DFT results

formula  symmetry  case  functional  remark  result
TaN  P-62m  Al on N's site, rich limits set by the pure elements or spontaneous vacancies, ignoring other compounds  DFT-r2SCAN  not checked against measurements; may not be converged with the cell's size  solution energy (Ta-rich, Al from bulk Al) 6.44 eV; solution energy (N-rich, Al from bulk Al) 9.14 eV
single Ga impurity atom in low-density glassy SiO2  -  charge 0, mean over cells' lowest sites  DD-PBE0 on r²SCAN geometries  not checked against measurements; the glass is a bond-switching model  solution energy (against a free Ga atom) -0.09 eV
tetragonal C1 N1 Ti2  I4_1/amd, tetragonal  Bi-on-C substitution, an ordered alloy  DFT-r2SCAN  not checked against measurements  solution energy (against bulk Bi and diamond) 10.60 eV
hexagonal molybdenum phosphide (MoP)  P-6m2, hexagonal  Pt-on-Mo substitution  optB86b-vdW on r²SCAN geometries  not checked against measurements  solution energy (against bulk Pt and bulk Mo) 2.10 eV
excess Mg atom in non-crystalline CaMgSi2O6  -  charge +2, Fermi level at mid-gap, mean over cells' lowest sites  r²SCAN+rVV10 on r²SCAN geometries  not checked against measurements; a learned potential made the glass  solution energy (against bulk Mg) -2.81 eV; solution energy (against a free Mg atom) -4.62 eV
cubic tantalum carbide (TaC)  Fm-3m, cubic  In interstitial  DFT-r2SCAN  not checked against measurements; it pushes an atom of C off its site  solution energy (against bulk In) 12.91 eV
cubic titanium carbide (TiC)  Fm-3m, cubic  Re-on-Ti substitution  PBEsol on r²SCAN geometries  not checked against measurements  solution energy (against bulk Re and bulk Ti) 1.73 eV
orthorhombic rhodium silicide (RhSi)  Pnma, orthorhombic  Ni-on-Rh substitution  DFT-r2SCAN  not checked against measurements  solution energy (against bulk Ni and bulk Rh) 0.81 eV
hexagonal vanadium nitride (VN)  P-6m2, hexagonal  Au-on-N substitution, rich limits set by the pure elements or spontaneous vacancies, ignoring other compounds  RPBE on r²SCAN geometries  not checked against measurements  solution energy (V-rich, Au from bulk Au) 8.71 eV; solution energy (N-rich, Au from bulk Au) 10.65 eV
cubic ruthenium monosilicide (RuSi)  Pm-3m, cubic  He at a vacancy trap on the Si sublattice, He next to 8 Ru and 6 Si, including the vacancy's formation, He taken from He gas, removed Si referred to the pure element  PBEsol on rescaled r²SCAN geometries  not checked against measurements  solution energy (without zero-point energy) 2.38 eV; solution energy (with zero-point energy from r2SCAN) 2.48 eV
amorphous SnO2  -  one N2 molecule, at one cell's lowest site, centred 1.88 Å from the nearest atom of the undisturbed glass, closest contact N to O 2.39 Å  PBE0-D3(BJ) on r²SCAN+rVV10 geometries  not checked against measurements; a learned potential made the glass; for the intact gas, which may also react with the glass  solution energy (from the free gas, negative if bound) 2.27 eV
silicon-rich hydrogenated amorphous silicon nitride (SiN:H) with 13% H (modelled as Si52N56H16)  -  one triplet O2 molecule, at one cell's lowest site, centred 2.04 Å from the nearest atom of the undisturbed glass, closest contact O to H 2.13 Å  rev-vdW-DF2 on r²SCAN+rVV10 geometries  not checked against measurements; the glass is a bond-switching model; the search can miss sites where the gas takes an electron or reacts  solution energy (from the free gas, negative if bound) 0.14 eV
hexagonal titanium diboride (TiB2)  P6/mmm, hexagonal  Ge-on-Ti substitution  PBEsol on r²SCAN geometries  not checked against measurements; may not be converged with the cell's size  solution energy (against bulk Ge and bulk Ti) 7.10 eV
cubic Al1 Os1  Pm-3m, cubic  Sn-on-Al substitution  DFT-r2SCAN  not checked against measurements  solution energy (against bulk Sn and bulk Al) 1.92 eV
amorphous GeSe2  -  one triplet O2 molecule, at one cell's lowest site, centred 3.32 Å from the nearest atom of the undisturbed glass, closest contact O to Se 3.17 Å  PBE0-D3(BJ) on r²SCAN+rVV10 geometries  not checked against measurements; a learned potential made the glass; the search can miss sites where the gas takes an electron or reacts  solution energy (from the free gas, negative if bound) -0.11 eV
excess Sb atom in non-crystalline La2O3  -  charge +2, Fermi level at mid-gap, mean over cells' lowest sites  DFT-r2SCAN  not checked against measurements; a learned potential made the glass; the glass settled further in some cells  solution energy (against bulk Sb) 0.26 eV; solution energy (against a free Sb atom) -2.28 eV
Os  P63/mmc  Fe on Os's site  RPBE on r²SCAN geometries  not checked against measurements  solution energy (against bulk Fe) 0.27 eV
orthorhombic molybdenum mononitride (MoN)  Pnma, orthorhombic  He at a vacancy trap on the N sublattice, He next to 4 Mo and 3 N, including the vacancy's formation, He taken from He gas, removed N referred to the pure element  DFT-r2SCAN  not checked against measurements; the defect's cell may have distorted, which slightly raises its energy  solution energy (without zero-point energy) 5.63 eV; solution energy (with zero-point energy) 5.74 eV
cubic tungsten mononitride (WN)  Pm-3m, cubic  Rh interstitial  optB86b-vdW on r²SCAN geometries  not checked against measurements  solution energy (against bulk Rh) 2.42 eV
hexagonal tungsten carbide (WC)  P-6m2, hexagonal  S at a vacancy trap on the W sublattice, S next to 2 C, including the vacancy's formation, S taken from S2 gas, removed W referred to the pure element  r²SCAN+rVV10 on rescaled r²SCAN geometries  not checked against measurements  solution energy (without zero-point energy) 6.16 eV; solution energy (with zero-point energy from r2SCAN) 6.19 eV
hexagonal palladium silicide (Pd2Si)  P-62m, hexagonal  Y-on-Pd substitution, the lowest of the inequivalent sites, rich limits set by the pure elements or spontaneous vacancies, ignoring other compounds  DFT-r2SCAN  not checked against measurements  solution energy (Pd-rich, Y from bulk Y) -0.56 eV; solution energy (Si-rich, Y from bulk Y) -1.60 eV
hexagonal N6 Ta5  P6_3/mcm, hexagonal  C at a vacancy trap on the N sublattice, C next to 5 Ta and 1 N, including the vacancy's formation, C taken from CH4 with release of H2, removed N referred to the pure element  RPBE on rescaled r²SCAN geometries  not checked against measurements; the real crystal is probably full of vacancies, unlike this ideal one  solution energy (without zero-point energy) 2.00 eV; solution energy (with zero-point energy from r2SCAN) 1.48 eV
excess Li atom in non-crystalline Ta4N  -  relaxed from the largest voids, mean over sites  RPBE on r²SCAN geometries  not checked against measurements; a learned potential made the glass  solution energy (against bulk Li) 0.39 eV
cubic rhodium aluminide (RhAl)  Pm-3m, cubic  Cu-on-Al substitution, rich limits set by the pure elements or spontaneous vacancies, ignoring other compounds  PBEsol on r²SCAN geometries  not checked against measurements  solution energy (Rh-rich, Cu from bulk Cu) -0.77 eV; solution energy (Al-rich, Cu from bulk Cu) 1.16 eV